According to PET-OMat-S (machine-learned potential), monoclinic Na2Ga2Se3Te (C2) has a bulk modulus of 26 GPa.